{"compound": "SrHBr", "space_group": "P4/nmm", "method": "HSE06, with r2SCAN's spin-orbit correction", "calculated energy gap of the photodiode's absorbing layer [eV]": 4.76}